SCAN predicts that trigonal Mg2HgCdTe4 (space group P3m1, trigonal) has a calculated band gap of 0.7 eV.

r2SCAN+rVV10 predicts that Ti5S2Se8 (space group C2/m) has a density of 4.786 g/cm³, a mean distance to the nearest neighbour of 2.497 Å, a lattice constant a of 13.60 Å, a lattice constant b of 3.514 Å, a lattice constant c of 13.58 Å and a β of the conventional cell of 90.50 °.

PET-OMat-S (machine-learned potential) gives TaNb2CrN4 (space group R3m) an energy of formation of -0.8 eV per atom.

DFT-LDA predicts that Ruddlesden-Popper dibarium stannate has a hole mass (harmonic mean over directions) of 1.627 m_e and a median energy of the optical transitions of 8.080 eV.